Computed values

Task: estimate the LAK result for AlSc2N3 (P-3m1) (remark: doubtful: it includes the strain energy of another functional's geometry).
Answer: formation energy -1.76 eV per atom

Q: What does r2SCAN give for Zn6WO8 (Fm-3m)?
A: The formation energy is -1.45 eV per atom.

Q: What does PBE+D3 give for ordered AlP0.4As0.6 (R3m)?
A: The formation energy is -0.56 eV per atom.

Task: estimate the LDA result for hafnium silicate (I41md).
Answer: formation energy -3.39 eV per atom
As measured, HfSiO4 (hafnon (zircon structure), I41/amd) has a formation enthalpy of -2050.6 kJ/mol (298 K, drop solution calorimetry).